We ran PET-OMAD-S (machine-learned potential) on a neutral In vacancy in LaInAl [No. 62] (24-atom cell, from the pure elements) and found that its formation energy is 1.46 eV.

When a neutral Rh vacancy (4-fold site) in Rh5NiS8 [No. 119] (28-atom cell, from the pure elements) is calculated with MACE-MPA-0 (machine-learned potential), the formation energy is 0.66 eV.

We ran r2SCAN on neutral antisite Sc on the Pd sublattice (13-fold site) in ScPd6Sn2 [No. 189] (27-atom cell, from the pure elements) and found that its formation energy is -0.29 eV.

When a neutral H vacancy (1-fold site) in BaMg2FeH8 [P-3m1] (36-atom cell, from the pure elements) is calculated with HSE06, the formation energy is 1.39 eV.

We ran N12 on neutral antisite Ta on the Cu sublattice (next to 3 Cu, 8 Ni and 1 Ta) in TaNi6Cu5 [No. 10] (24-atom cell, from the pure elements) (remark: doubtful: it includes the strain energy of another functional's geometry) and found that its formation energy is -0.40 eV.

When a neutral Mn vacancy (next to 2 Co, 4 Ni and 6 Pd) in Mn2CoPd2Ni3 [Pmm2] (32-atom cell, from the pure elements) is calculated with r2SCAN, the formation energy is 2.38 eV.

We ran MS-B86bl on a neutral In vacancy (next to 3 P and 1 Sb) in In2Ga4P3Sb3 [No. 156] (48-atom cell, from the pure elements) (remark: doubtful: it includes the strain energy of another functional's geometry) and found that its formation energy is 2.81 eV.

When a neutral N vacancy (site 1 of 3) in Hf5ZrC3N3 [No. 156] (36-atom cell, from the pure elements) is calculated with PBEsol, the formation energy is 3.21 eV.